[vdW-DF-cx] orthorhombic iron oxide (Fe4O5) (space group Cmcm) (remark: not the ground state): density of states N(E) averaged over approximately E_F ± 0.4 eV = 0.890 states/eV per atom, near-E_F spin polarization = -39.66 %, maximum local spin moment = 3.841 μB
[optB88-vdW] tetragonal Ni-Au-Cu-In compound NiAuCuIn (space group P42/mmc): density of states N(E) averaged over approximately E_F ± 0.4 eV = 0.426 states/eV per atom